Pt2MoW (space group P4/mmm, No. 123) was studied in SevenNet-l3i5 (machine-learned potential), where its modulus of rigidity (Hill average) equals 85.93 GPa, its Hill Young's modulus EH equals 234.8 GPa, its C11 equals 441.5 GPa, its C12 equals 163.4 GPa, its C13 equals 240.7 GPa and its C33 equals 488.6 GPa.

Within WC, CoInSb (space group F-43m, No. 216) is found to have a V/N of 19.1 Å³ per atom.

Zn2Ni9Fe (space group P4/mmm, No. 123) was studied in PET-OMat-S (machine-learned potential), where its V/N equals 11.2 Å³ per atom.

AuMnAgAsTe4 (space group I-4, No. 82) was studied in PBEsol+SOC, where its mean density of states in a window of roughly ±0.2 eV centred on EF equals 0.292 states/eV per atom, its highest spin magnetic moment among all atomic sites equals 3.926 μ_B and its magnitude of the largest atomic orbital magnetic moment equals 0.058 μ_B.